{"formula": "Zn2NBr", "sg": "Pna21, No. 33", "xc": "DFT (LDA)", "remark": "doubtful: it includes the strain energy of another functional's geometry", "formation energy from the elements [eV atom⁻¹]": -0.6}
{"formula": "magnesium orthotitanate", "sg": "P4122, No. 91", "xc": "hybrid DFT (HSE06)", "formation energy from the elements [eV atom⁻¹]": -3.0, "expt.": "Mg2TiO4 (Fd-3m): formation enthalpy = -2164 kJ/mol (298 K)"}
{"formula": "Sr2Au2Sb", "sg": "Immm", "xc": "DFT (PBEsol)", "formation energy from the elements [eV atom⁻¹]": -0.8}
{"formula": "Pd8Pt4Zr3Hf", "sg": "I4/mmm, No. 139", "xc": "DFT (r2SCAN)", "formation energy from the elements [eV atom⁻¹]": -1.0}